Computed values

Rh2Cu (C2/m) was studied in r2SCAN, where its Rh 4d orbital occupancy per atom equals 8.2, its occupied Rh 4d band center relative to the Fermi level equals -2.95 eV, its Cu 3d orbital occupancy per atom equals 9.7 and its occupied Cu 3d band center relative to the Fermi level equals -2.64 eV.